We ran r²SCAN on a (1 0 0)-oriented surface of Ge6 Mo1 V1 W1 (Fmm2, No. 42) (t_film = 4.6 Å) and found that its surface energy is 1.6 J/m2.

We ran r²SCAN on a (1 1 0)-oriented surface of Co1 Mn2 Zn1 (F-43m, No. 216) (t_film = 8.0 Å) (remark: doubtful: it includes the strain energy of another functional's geometry) and found that its surface energy is 1.5 J/m2.

We ran r²SCAN on the (001) surface of AuInTe2 (I-42m) (13.8 Å film) and found that its surface energy is 0.1 J/m2.

When Ni substituting for Zr in t-zirconium dioxide (1 out of 8) is calculated with B1WC (remark: doubtful), the calculated widest gap near the Fermi level is 2.635 eV. As measured, undoped ZrO2 (tetragonal, P42/nmc) has a band gap of 5.8 eV.